GGA-PBEsol predicts that a (110) superlattice of rutile TiO2 and SiO2 (1 and 3 cation planes in turn, stress-free, space group Pmm2, the ideal rutile cell's axes a ≤ b) (remark: the same calculation in PBEsol on the r2SCAN+rVV10 structure missed its lab check; its symmetry isn't settled) has a clamped-ion permittivity ε∞,a of 4.35, a b-axis optical permittivity of 4.35 and an optical permittivity ε∞ along c of 4.89.
transition-state theory on r²SCAN+rVV10 predicts that the reaction MoOF4 → MoOF3* + F* at a full inhibitor layer of acetic acid (bound by AcOH → C2H3O2* + ½ H2; 7.4 per nm²) on clean W(110) (surface cell area 1.48 nm², p = 10 Pa) (remark: not checked against measurements; an unconfirmed saddle; each molecule is taken to wait as the bound ion; its electronic state is in doubt; the adsorbed precursor is ionized, so this holds only at about one per cell; the inhibitors move aside, over an unknown barrier; the top may be a constrained point on the way into the layer; with estimated vibrations) has an Arrhenius Ea of the reaction from the adsorbed state at 400 °C of 1.99 eV, a log10 A (s⁻¹), reaction from the adsorbed state, 400 °C of 10.6, a common logarithm of the forward reaction rate coefficient (per second, from the adsorbed state) at 400 °C of -4.3 and a log10(forward TOF / s⁻¹) at 400 °C, without the back reaction of -5.9.
r²SCAN+rVV10 gives a freestanding (100)-oriented ZrO₂ thin film 6 cation layers thick, cut from the ferroelectric orthorhombic Pca2_1 phase (top and bottom surfaces each with 1 adsorbed HCl per 26 Å² cell, polar direction c) (remark: not checked against measurements) a surface stress f along the 5.06 Å cell axis (f > 0 for tension) of -1.94 N/m, a surface stress perpendicular to the 5.06 Å cell edge (tensile positive) of -2.15 N/m and a shear surface stress along the 5.06 Å cell edge (absolute value) of 2.26 N/m.
r²SCAN+rVV10 gives the band of the Si-O stretch of OH bonded to Si (mixed with the motion of the slab's own bonds; one mode per cell) at the reacting site before the step O-HfCl3* + H2O → O-HfCl2(OH)* + HCl (earlier: HfCl4 binds at O-H and loses Cl as HCl) on OH-terminated α-cristobalite SiO₂(101) with 4.9 single Si-OH groups per nm² (computational cell 1.6 nm² in area) a bond length averaged over the stretching bonds of 1.634 Å, a Cartesian interatomic force constant along the bond of 25.3 eV/Å² and a relative weight of the specified vibration in the band of 56 %.
HISS gives interstitial hydrogen in amorphous indium zinc oxide (In:Zn = 2:1) (Δμ = 0 relative to ½H₂, EF = CBM, sample 8 with 168 atoms) (remark: a learned potential made the glass; not checked against measurements; corrected for the glass's own relaxation) a ΔEf of the most stable configuration among the sites, q = +1 of -1.33 eV.
HSE06 on r²SCAN geometries predicts that an O atom (bonded to 1 In and 2 Zn; to 1 In, 1 Ga and 2 Zn without the defect; 3.40 Å from the defect) at interstitial H (charge +1; as a hydroxyl; nearest metals Ga at 2.4 Å, In at 2.4 Å, In at 2.7 Å, Zn at 2.8 Å and Zn at 3.0 Å) in amorphous In-Ga-Zn oxide (In:Ga:Zn = 2:1:2) (remark: such values missed their lab check; a learned potential made the glass) has a ¹⁷O quadrupolar coupling constant C_Q of 4.18 MHz.
HISS gives the nitrogen dangling bond backed by one aluminum and two gallium atoms in the vicinity of the Al₂O₃/Al₀.₂₅Ga₀.₇₅N(0001) interface (depth 1.3 Å in the Al₀.₂₅Ga₀.₇₅N, N-polar (0001̄) face against Al₂O₃, interface 2) (remark: one site in one model; shallow levels aren't counted) a charge state with minimum formation energy at the Al₀.₂₅Ga₀.₇₅N VBM of 0.00 e and a stable charge state at the CBM of Al₀.₂₅Ga₀.₇₅N of -1 e.
HSE06-D3(BJ)//r²SCAN+rVV10 predicts that the reaction N-H* + SiMe3(OMe) → N-SiMe3* + MeOH (first ligand exchange) on (0001) surface of β-Si₃N₄ covered by 6.0 NH₂ and 6.0 NH per nm² (slab model with a 1.50 nm² lateral cell) (remark: r2SCAN+rVV10 missed its lab check on barriers) has a surface reaction barrier from the adsorbed reactant, E_act of 1.38 eV, a transition-state energy relative to the separated reactants of 0.84 eV, a reverse barrier from the adsorbed products of 1.06 eV and an overall activation energy, largest rise from any state to a later one, with desorption included of 1.38 eV.